Calculated properties

With ωB97M-V/SMD//B3LYP-D4 with no outer waters, we obtain for the aqueous conversion of [Pb(HO2)(H2O2)(OH)] (distorted trigonal pyramidal, singlet, ligand bound by 1 O and 1 OH, protonated at O ×2 and coordinated O) to [Pb(HO2)2(H2O)2] (seesaw, singlet, ligand bound by 2 O, protonated at O ×2) (balanced by liquid water; ligand, in any protonation state: peroxide) (remark: not checked against measurements) a standard Gibbs energy change (ΔG°, 25 °C) of 10.4 kJ/mol.
With scalar-relativistic r2SCAN, we obtain for an isolated neutral Kr–W atom pair (putative electronic ground state) a HOMO level at 2.4 Å separation of -3.33 eV, a HOMO level at 2.6 Å separation of -3.56 eV, a HOMO level at 2.8 Å separation of -3.77 eV, a HOMO level at 3 Å separation of -3.93 eV and a HOMO level at 3.25 Å separation of -4.08 eV.
With r2SCAN+rVV10, we obtain for Mg adatom on free-standing O-doped 1H-WSe2 monolayer (one upper-face Se replaced by O) (transition state for permeation through the layer) a sheet distortion energy (E_dist) of 5.84 eV.
With DD-RSH-CAM, we obtain for interstitial P in 2H-MoS2 (P63/mmc) (remark: a lower state may be missing; this method missed its lab check) an E(0/-) - E_VBM of 0.19 eV and an E_CBM - E(0/-) of 1.27 eV.
With transition-state theory on ωB97M-V//r2SCAN+rVV10, we obtain for Mo(CO)6 adsorbed on a full inhibitor layer of hexafluoroacetylacetone (enol) (bound by Hhfac + OH* → C5HO2F6* + H2O; 2.7 per nm²), less one molecule per cell, on amorphous Al2O3 with 7.2 OH per nm² (1.11 nm² cell, gas at 10 Pa) (remark: not checked against measurements; one patch of a glass that a learned potential made; the slab has a lower form; with estimated vibrations) a log10 of the fractional coverage of physisorbed or chemisorbed intact molecules in equilibrium with the gas at 250 °C, not counting reactions of -7.6.
With HSE06 on r2SCAN geometries, we obtain for an H atom (neighbours In at 1.80 Å (which has 4 O), In at 2.00 Å (6 O); nearest O at 2.35 and 2.35 Å) at interstitial H (charge -1; as H on metal; nearest metals In at 1.8 Å, In at 2.0 Å, Ga at 2.8 Å, In at 3.0 Å and Ga at 3.1 Å) in a-In-Ga-O (cation ratio In:Ga = 3:1) (remark: such values missed their lab check, which had only other elements; a learned potential made the glass; usually not the lowest form at this charge) a ²H NMR quadrupolar coupling parameter C_Q of 0.077 MHz and a ηQ of 0.03.
With LAK + Boltzmann transport, we obtain for Si-terminated fluorite NiSi2(111) roughened by 0.75 monolayer of its own atoms on random lattice sites (configurational average over 2 samples, terminating layer 0.78 Å above the subsurface (Ni) layer as cut, surface cell of 151 Å²) (remark: the same calculation in r2SCAN missed its lab check on pure metals) a complement of the specularity parameter, 1 - p (0 for specular scattering) of 0.740 and a slope of film resistivity versus inverse thickness per surface, thick-film limit of 23.20 μΩ cm nm.
Calculations on the reaction O-H* + MoCl5 → O-MoCl4* + HCl (first ligand exchange) on silanol-terminated SiO2(101) in the α-cristobalite structure, αOH = 4.9 OH/nm² (single silanols only) (cell cross-section 1.63 nm² parallel to the surface) with transition-state theory on HSE06-D3(BJ)//r2SCAN+rVV10 (remark: r2SCAN+rVV10 missed its lab check on barriers) yield a log10 of the rate constant in s⁻¹ from the adsorbed state at 400 °C of 8.2.
Calculations on interstitial nitrogen at the commensurate interface between tetragonal-phase WSi2(110) and silicon-terminated 3C-SiC(111) (most energetically favourable site, 1 impurity atom per 0.71 nm², cell matching 4:9, misorientation 0.2°, strain on SiC -1.7%/-2.5%) with r²SCAN (remark: an idealized interface, with no sites tried inside the SiC) yield a minimum N-Si distance from the solute of 1.72 Å, a minimum N-W distance from the solute of 2.04 Å, a net atomic charge of the N solute (Bader) of -2.28 e and a V_Vor(N solute) of 10.1 Å³.
With r2SCAN with semicore states, we obtain for a Zn atom (bonded to 4 O at 1.99 to 2.10 Å) in amorphous In-Ga-Zn oxide (In:Ga:Zn = 2:2:1) (defect-free, quenched sample 5) (remark: such values missed their lab check; a learned potential made the glass) a ⁶⁷Zn quadrupole coupling C_Q (eQV_zz/h) of -15.8 MHz.
With rev-vdW-DF2, we obtain for the band of the bend of SiH bonded to Si (mixed with the bend of SiH bonded to three Si; one mode per cell) at the reacting site after the step SiH2CH3* → SiH* + CH4(g) (at two bonded surface atoms (Si-SiH2CH3 and Si-H)) on otherwise H-terminated Si(110) (cell covering 1.3 square nanometres) (remark: not checked against measurements; the product may have lower forms) an infrared intensity per cell for polarization perpendicular to the surface of 0.3 km/mol.
With ωB97M-V/SMD//B3LYP-D4 with no outer waters, we obtain for the aqueous conversion of [Sc(HPO4)(H2O)5]⁺ (pentagonal bipyramidal, singlet, ligand bound by 2 phosphoryl O, protonated at phosphoryl O) to [Sc(H2PO4)(OH)(H2O)5]⁺ (capped trigonal prismatic, singlet, ligand bound by 1 phosphoryl O, protonated at phosphoryl O ×2) (balanced by liquid water; ligand, in any protonation state: phosphate) (remark: not checked against measurements) a standard Gibbs energy change (ΔG°, 25 °C) of 15.1 kJ/mol.